Calculated properties

We ran HSE06 ΔSCF on r2SCAN+rVV10 geometries on a surface Ga atom (bonded to 3 As, and to O of the adsorbate; 0.3 Å below the adsorbate-free surface's top heavy atom) beside intact adsorbed AlMe2(OiPr) on bare GaAs(110) (coverage 0.74 per nm²) (remark: its lab check passed, but had no case like this) and found that its core-level Ga 2p3/2 binding-energy shift (relative to the substrate's own line) is 0.04 eV.
We ran HSE06 ΔSCF on r2SCAN+rVV10 geometries on a surface Ga atom (bonded to 3 N, and to C of the adsorbate; 0.1 Å below the adsorbate-free surface's top heavy atom) beside intact adsorbed hexafluoroacetylacetone (enol) on clean GaN(10-10) slab (adsorption density 1.01 nm⁻²) (remark: its lab check passed, but had no case like this; at best metastable, as a reacted form is lower) and found that its core-level Ga 2p3/2 binding-energy shift (relative to the substrate's own line) is 0.74 eV.
We ran PBEsol ΔSCF on r2SCAN+rVV10 geometries on a Ga atom (in C4H10Ga; bonded to 2 C, and to N and Ti of the surface) of the adsorbed product of the step GaEt3 → GaEt2* + Et* on clean TiN(100) slab (adsorption density 0.86 nm⁻²) (remark: not checked against measurements; the product may have lower forms) and found that its core-level Ga 2p3/2 binding-energy shift (relative to Ga bonded to 3 C in gaseous GaEt3, after adding the adsorbate-free surface's work function) is -3.57 eV.